## melt-quenched amorphous InGaZnO4 (quench rate 3 K/ps), O atom (bonded to 4 In; 3.84 Å from the defect) at interstitial H (charge +1; as a hydroxyl; nearest metals In at 2.6 Å, Zn at 2.6 Å, In at 2.6 Å, Ga at 2.7 Å and Zn at 2.9 Å)
r2SCAN results
remark: not checked against measurements; a learned potential made the glass; includes a lasting rearrangement of the glass; without the cell's charged background, about 0.2 eV higher per unit of positive charge; with the core hole its sign may differ
initial-state ΔBE(O 1s) vs. the O mean in the defect-free film: 0.77 eV
initial-state chemical shift of the O 1s XPS binding energy from the same atom's defect-free value: -0.01 eV